Crystal & Space group & Case & Method & Surface energy per unit area [J/m^2] \\
\hline
Ca6AuAg & I4/mmm & (100) surface, 10.4 Å film & GGA-PBEsol & 0.57 \\
BaVF6 & R-3m & (11-20) surface, 3.7 Å film & MACE-MPA-0+D3(BJ) (machine-learned potential) & 0.38 \\
MnCoB2 & Pmc21 & (010) surface, 7.9 Å thick film & r²SCAN & 2.08 \\
LiBaP & P-6m2 & (11-20) surface, 8.7 Å thick film & MACE-MPA-0 (machine-learned potential) & 0.65 \\